r²SCAN+rVV10 run on Y4PS [C2/m] finished: net moment = 0.00 μB per atom